Task: estimate the HSE06 result for the (001) Mg5Pt6Al surface (space group Immm) (12.4-Å-thick slab).
Answer: calculated band gap 0.00 eV

Task: estimate the LDA result for the (010) Mo2SiGe3 surface (space group Cm) (6.5-Å-thick slab).
Answer: calculated band gap 0.00 eV